Computed values

r2SCAN+rVV10 gives AgTcCl6 in Pc a density ρ of 3.63 g cm⁻³, a decomposition energy ΔEd (compound minus competing phases) of -14 meV/atom and a cohesive energy of 3.09 eV atom⁻¹.
DFT-r2SCAN gives LaNi2P2 in P4/nmm, no. 129 a density ρ of 6.85 g cm⁻³, a decomposition energy ΔEd (compound minus competing phases) of 9 meV/atom, a cohesive energy of 5.07 eV atom⁻¹ and a N(EF) of 0.41 per eV per atom.
DFT-PBE gives YNiAl4 in Cmcm, no. 63 a density ρ of 4.08 g cm⁻³, a decomposition energy ΔEd (compound minus competing phases) of -12 meV/atom, a cohesive energy of 4.34 eV atom⁻¹ and a N(EF) of 0.35 per eV per atom.
DFT-r2SCAN predicts that trirutile LiV2F6 has a density ρ of 3.69 g cm⁻³, a cohesive energy of 5.03 eV atom⁻¹ and a N(EF) of 0.307 per eV per atom.
DFT-r2SCAN gives Tl2OsSbO6 in Imm2, no. 44 a density ρ of 9.37 g cm⁻³, a cohesive energy of 4.37 eV atom⁻¹ and a N(EF) of 0.028 per eV per atom.
DFT-r2SCAN gives EuNiP in P6_3/mmc, no. 194 a density ρ of 7.26 g cm⁻³, a decomposition energy ΔEd (compound minus competing phases) of -72 meV/atom, a cohesive energy of 4.50 eV atom⁻¹ and a N(EF) of 1.12 per eV per atom.
rev-vdW-DF2 gives K2LiGaAs2 in Ibam, no. 72 a density ρ of 3.38 g cm⁻³ and a decomposition energy ΔEd (compound minus competing phases) of 13 meV/atom.
DFT-r2SCAN predicts that Eu2CoRhN2 in Pmmm, no. 47 has a density ρ of 8.30 g cm⁻³, a decomposition energy ΔEd (compound minus competing phases) of 37 meV/atom, a cohesive energy of 4.79 eV atom⁻¹ and a N(EF) of 0.88 per eV per atom.
DFT-r2SCAN gives Ba2TiO4 in Cmcm a density ρ of 4.84 g cm⁻³ and a cohesive energy of 6.11 eV atom⁻¹. Measurements on Ba2TiO4 (P21/c) find a density of 5.3 g/cm³ (pycnometric).
DFT-r2SCAN predicts that TiNiAl in P-62m, no. 189 has a density ρ of 5.33 g cm⁻³, a decomposition energy ΔEd (compound minus competing phases) of -6 meV/atom, a cohesive energy of 4.89 eV atom⁻¹ and a N(EF) of 0.52 per eV per atom.
DFT-r2SCAN predicts that CaSO4 in P6222 has a density ρ of 2.55 g cm⁻³, a decomposition energy ΔEd (compound minus competing phases) of 13 meV/atom and a cohesive energy of 5.11 eV atom⁻¹. When it is measured, the density is 2.61 g/cm³ (γ). When CaSO4 (Cmcm) is measured, the cohesive energy is 2887.8 kJ/mol (298 K, standard enthalpy of atomisation).
DFT-r2SCAN gives Pb4CuO5 in P422, no. 89 a density ρ of 7.91 g cm⁻³, a decomposition energy ΔEd (compound minus competing phases) of 120 meV/atom and a cohesive energy of 3.97 eV atom⁻¹.
r2SCAN+U predicts that RbCrHfF7 in Amm2, no. 38 has a density ρ of 4.98 g cm⁻³ and a decomposition energy ΔEd (compound minus competing phases) of 41 meV/atom.
DFT-PBE predicts that H3Si2BO4 in I41 has a density ρ of 0.79 g cm⁻³, a decomposition energy ΔEd (compound minus competing phases) of 73 meV/atom and a cohesive energy of 5.08 eV atom⁻¹.
DFT-r2SCAN predicts that HfTa3Os8Al4 in Pm-3m, no. 221 (spin-unpolarized) has a density ρ of 16.30 g cm⁻³, a cohesive energy of 7.49 eV atom⁻¹ and a N(EF) of 0.32 per eV per atom.
DFT-PBE predicts that ω-tungsten diboride has a density ρ of 12.31 g cm⁻³, a decomposition energy ΔEd (compound minus competing phases) of 6 meV/atom, a cohesive energy of 7.30 eV atom⁻¹ and a N(EF) of 0.27 per eV per atom. In the lab, WB2 (hexagonal) shows a density of 12.75 g/cm³.
DFT-r2SCAN gives La3C14 in C2/m, no. 12 a density ρ of 4.73 g cm⁻³ and a cohesive energy of 7.16 eV atom⁻¹.
DFT-PBE predicts that Na4AuB3O6 in Im-3m, no. 229 has a density ρ of 2.61 g cm⁻³, a decomposition energy ΔEd (compound minus competing phases) of 506 meV/atom and a cohesive energy of 4.68 eV atom⁻¹.
r2SCAN+rVV10 predicts that ScSeBr in R3m, no. 160 has a density ρ of 4.19 g cm⁻³, a decomposition energy ΔEd (compound minus competing phases) of 45 meV/atom and a cohesive energy of 4.72 eV atom⁻¹.
DFT-PBE predicts that strontium selenite (SrSeO3) in P2_1/c, no. 14 has a density ρ of 4.14 g cm⁻³ and a cohesive energy of 4.55 eV atom⁻¹.
DFT-r2SCAN gives K3Pd4F12 in P4/mmm, no. 123 a density ρ of 4.32 g cm⁻³, a decomposition energy ΔEd (compound minus competing phases) of 21 meV/atom and a cohesive energy of 3.53 eV atom⁻¹.
DFT-r2SCAN gives Heusler Pd2MnGe a density ρ of 9.55 g cm⁻³, a decomposition energy ΔEd (compound minus competing phases) of 59 meV/atom, a cohesive energy of 4.25 eV atom⁻¹ and a N(EF) of 0.41 per eV per atom.
DFT-r2SCAN predicts that La2Sm3CuBi3 in P63/mcm has a density ρ of 8.92 g cm⁻³, a decomposition energy ΔEd (compound minus competing phases) of 57 meV/atom and a N(EF) of 0.84 per eV per atom.
r2SCAN+rVV10 gives LiH5TeO6 in P1, no. 1 (spin-unpolarized) a density ρ of 3.51 g cm⁻³ and a cohesive energy of 3.77 eV atom⁻¹.
DFT-r2SCAN gives Cr5Ga3 in I4/mcm, no. 140 a density ρ of 6.68 g cm⁻³, a decomposition energy ΔEd (compound minus competing phases) of 12 meV/atom, a cohesive energy of 3.33 eV atom⁻¹ and a N(EF) of 0.49 per eV per atom.
DFT-r2SCAN predicts that BaRu2Ge2 in I4/mmm, no. 139 has a density ρ of 7.54 g cm⁻³, a decomposition energy ΔEd (compound minus competing phases) of 26 meV/atom and a N(EF) of 0.36 per eV per atom.
DFT-PBE gives Cu5Al2B3S10 in C222, no. 21 a density ρ of 3.76 g cm⁻³, a decomposition energy ΔEd (compound minus competing phases) of 15 meV/atom and a cohesive energy of 4.21 eV atom⁻¹.
DFT-PBEsol predicts that monoclinic MoO2 in P21/c has a density ρ of 6.53 g cm⁻³ and a N(EF) of 0.18 per eV per atom. As measured, it has a density of 6470 kg/m³ (298 K).
r2SCAN+D3 predicts that 1T-hafnium diselenide in P-3m1, no. 164 has a density ρ of 7.38 g cm⁻³ and a decomposition energy ΔEd (compound minus competing phases) of -213 meV/atom. As measured, it has a density of 7.46 g/cm³.
r2SCAN+D4 predicts that TiTe2 in P-3m1 has a density ρ of 5.94 g cm⁻³, a decomposition energy ΔEd (compound minus competing phases) of -30 meV/atom and a N(EF) of 0.41 per eV per atom. When TiTe2 (CdI2 type, P-3m1) is measured, the density is 6.26 g/cm³ (X-ray diffraction).
r2SCAN+rVV10 predicts that Al2TeSe2 in I4_1md, no. 109 has a density ρ of 4.00 g cm⁻³, a decomposition energy ΔEd (compound minus competing phases) of -18 meV/atom and a cohesive energy of 3.93 eV atom⁻¹.
DFT-PBE predicts that Zr2CuCd in Fm-3m, no. 225 has a density ρ of 7.52 g cm⁻³, a decomposition energy ΔEd (compound minus competing phases) of 131 meV/atom, a cohesive energy of 4.18 eV atom⁻¹ and a N(EF) of 1.49 per eV per atom.